Compound  Symmetry  Case  Method  Remark  Result
a-In-Mg-Zn-O (In:Mg:Zn = 3:1:2) containing an H_i defect  -  q = -1, H–Zn = 1.64 Å, H–Mg = 1.92 Å, nearest O at 2.55 Å from H  r2SCAN meta-GGA  a learned potential made the glass; this method's wavenumbers just missed their lab check  highest harmonic vibrational frequency of H 1623 cm^-1; Bader charge on H -0.56 e
m-HfO2(-111) fluorinated to 18.3 F per nm²  -  ligand transfer F* + PCl3 → Cl* + PFCl2, which hands Cl to a top Hf atom (originally bonded to 5 F and 3 O), 1.31 nm² slab cell  ωB97M-V//r²SCAN+rVV10  r2SCAN+rVV10 missed its lab check on barriers; a lower path may exist; other bonds change too; the product has a lower form; the starting site has a lower form; the surface is metastable, as it has a lower form  effective barrier including desorption, defined as the largest rise from any state to a later state 1.56 eV
Mo diffusion in the Rh bulk  -  -  DFT (PBEsol)  the same calculation in r2SCAN missed its lab check  Mo_Rh–V_Rh pair migration barrier 2.26 eV
(0001)-oriented β-Si3N4 with 6.0 NH2 and 6.0 NH surface species per nm²  -  band of the symmetric N-H stretch of NH2 bonded to Hf (the higher in wavenumber of 2 such; one mode per cell) at the reacting site after the step N-H* + N-Hf(NH2)3* → (N)2Hf(NH2)2* + NH3 (earlier: HfCl4 binds at N-H and loses Cl as HCl, then NH3 replaces the grafted group's Cl with NH2, releasing HCl (three times)), 1.5 nm² per periodic cell  DFT (PBEsol)  the product may have lower forms  mean length of the bonds involved in the stretch 1.022 Å
iridium  Fm-3m, no. 225  Sb randomly substituted for Ir, 2.9 for every 100 atomic sites of the perfect crystal  r²SCAN on PBEsol geometries  -  approximate Ir share of the projected DOS at the Fermi level 100 %; approximate Sb share of the projected DOS at the Fermi level 0.0 %
wurtzite beryllium oxide  P63mc, no. 186  boron substituting for beryllium, charge -3, atom: Be with 3 O at 1.62 to 1.70 Å, 1 B at 1.77 Å and 2 Be at 2.12 to 2.28 Å, 1.8 Å from the defect  r²SCAN ΔSCF  such values missed their lab check, which had only other elements  Be 1s core-level binding energy shift from the defect-free crystal -3.12 eV
hexagonal La2O3  P-3m1  S migration by the interstitial mechanism, path: the lowest for long-range travel within one plane, charge +2  r2SCAN meta-GGA  not checked against measurements  barrier height for migration 1.35 eV
O vacancy with added H and F near the interface of monoclinic HfO2(001) on amorphous SiO2  -  d = 0.7 Å from interface 1 into m-HfO2  r2SCAN meta-GGA  one site in one model; a metastable level in HSE06; the same calculation in HSE06 missed its lab check  thermodynamic transition level ε(+2/+1) referenced to the valence band maximum of monoclinic HfO2 4.30 eV; thermodynamic transition level ε(+1/0) referenced to the valence band maximum of monoclinic HfO2 1.28 eV
α-Al2O3  R-3c  La on Al's site next to Zr on Al's site, in its lowest form at each charge  HSE06 hybrid DFT  not checked against measurements  relaxation volume at charge +1, Fermi level at the top of the valence band 28.7 Å³; defect relaxation volume in charge state +1 at EF = E_CBM 36.9 Å³; dΔE_f/dε for (001) in-plane biaxial strain (positive in tension), q = +1, εF = 0 at the VBM -824 meV/%; rate of change of formation energy with axial tensile strain, stress applied along [100] only, charge +1, electron chemical potential at the valence band maximum -289 meV/%
magnesium oxide  Fm-3m, no. 225  platinum substituting for magnesium, μ_tot(q = 0) = 2 μB, μ_tot(q = -1) = 1 μB  HISS  such values missed their lab check  Eem for electron capture at q = 0 (vertical, if radiative) 0.66 eV; vertical optical ionization energy, electron to the conduction band, initial charge state -1 3.83 eV; vertical optical emission energy, defect to valence band, charge -1 before capture 3.98 eV; vertical photoionization energy for hole emission from charge state 0 7.15 eV
gaseous GaMe3(py)  -  name: trimethyl(pyridine)gallium  binary-encounter-Bethe (BEB) theory on G0W0 levels//ωB97X-D3(BJ)  not checked against measurements  electron-impact TICS at 70 eV 26.8 Å²; electron-impact TICS at 100 eV 26.0 Å²; electron-impact TICS at 200 eV 20.7 Å²; electron-impact TICS at 500 eV 12.4 Å²; electron-impact TICS at 1000 eV 7.60 Å²
BN  -  recoiling B atom, hexagonal BN structure, bonded to 3 N, 192-atom cell at 0 K, at r2SCAN+rVV10's lattice, kicked along [-0.54 -0.46 1 0.4], 43° from pointing at a bonded neighbour, on a line that passes 0.8 Å from the B atom 5.0 Å ahead, one trajectory after a recoil of 32.6 eV  r²SCAN molecular dynamics  -  time to peak potential energy 53.3 fs; distance between the recoiling atom and its original site at the time of maximum PE 4.20 Å; B–B distance of closest approach in the simulation cell 1.27 Å; minimum B–N distance reached in the cell 1.10 Å; N–N distance of closest approach in the simulation cell 2.18 Å